Formula & Symmetry & System & Functional & Remark & Result & observed \\
\hline
Ti2NP & R-3m & Se substituting for P, 25% Se & DFT (r2SCAN) & doubtful: the average over energy may be far from the value at the Fermi level itself, and can even change the other way & DOS near E$_F$ (about ±0.4 eV) 0.437 states/eV per atom & - \\
TiS3 & P21/m & sheet, 1 layer & rev-vdW-DF2 & - & valence band maximum below the vacuum level 5.61 eV & - \\
BiSbS$_2$I$_2$ & Pmc2$_1$ & nanosheet, 2 monolayers & hybrid DFT (HSE06) & - & computed E$_g$ (direct) 2.301 eV & - \\
CuInPI & R3m & - & MACE-MPA-0 (machine-learned potential) & - & volume 27.6 A^3/atom & - \\
InAl$_2$Sb$_3$(100) surface & Imm2 & 4.4 Å thin film & DFT (r2SCAN) & - & EA 3.61 eV & - \\
WReS$_4$ & C2/m & nanosheet, 1L & rev-vdW-DF2 & - & DOS near E$_F$ (about ±0.2 eV) 0.490 states/eV per atom & - \\
RuRhAl$_2$ & P4/mmm & - & DFT (PBEsol) & - & single-crystal elastic constant C33 371.8 GPa; single-crystal elastic constant C44 124.0 GPa; Poisson's ratio (Voigt–Reuss–Hill average) 0.266 & - \\
ordered ZnSe$_{0.5}$Te$_{0.5}$ & P3m1 & neutral Zn vacancy (VZn) (next to 3 Se and 1 Te), 36-atom supercell, referenced to the pure elements & DFT (PBEsol) & doubtful & formation energy E$_f$ 2.18 eV & - \\
Hf$_2$MoSiC$_4$ & P3m1 & N atom occupying a C lattice site (NC) (next to 1 Hf and 3 Mo), 1 out of 16 & SCAN & doubtful: it includes the strain energy of another functional's geometry & substitution energy E$_{sub}$ -1.60 eV & - \\
alpha-quartz silica(0001) surface & - & 12.7 Å thin film & SevenNet-l3i5+D3(BJ) (machine-learned potential) & - & surface formation energy 2.40 J/m² & SiO2 (quartz, P3121): mean surface energy 0.78 J/m² (powder) \\
rhombohedral barium titanate & R3m & K atom occupying a Ba lattice site (KBa), biaxial ε$_∥$ = -1% on (0001), doping level 1/7 & DFT (PBE) & - & lattice parameter a 5.691 Å; unit cell dimension c 7.084 Å; average distance from the dopant site to its 12 nearest neighbors 2.881 Å; volumetric strain based on volume per atom -0.444 % & - \\
InAlPAs & R3m & (11-20) surface, 12.2 Å film & HSE06@PBE & - & EA 3.84 eV & - \\
ordered W$_{0.8}$Mo$_{0.2}$C & Cm & neutral C vacancy (VC) (site 4 of 5), 30-atom supercell, referenced to the pure elements & vdW-DF-C09 & doubtful: it includes the strain energy of another functional's geometry & formation energy E$_f$ 2.95 eV & - \\
Pb$_3$ZrTi$_2$O$_9$ & Pm & neutral Pb vacancy (VPb) (6-fold site), 30-atom simulation cell & PBE0 & doubtful & computed largest gap near E$_F$ 2.541 eV & - \\
ordered InSe$_{0.5}$S$_{0.5}$ & P-6m2 & Si atom occupying an In lattice site (SiIn) (next to 1 In and 3 Se), 25% Si-doped, under +0.8% (0001) epitaxial strain & DFT (LDA) & doubtful & total spin moment m$_s$ of the cell 0.265 Bohr magnetons; largest local magnetic moment (spin contribution) 0.062 Bohr magnetons & - \\
ordered Sn$_{0.25}$Si$_{0.75}$ & R3m & - & SCAN & - & computed largest gap near E$_F$ 0.344 eV; computed gap between the highest occupied and lowest unoccupied levels 0.344 eV & - \\